- Be₂YN₂Cl (P6̄m2): GGA-PBEsol mean electron mass 1.03 electron masses
- Cs₃CdBr₅ (I4/mcm): DFT-LDA mean electron mass 0.40 electron masses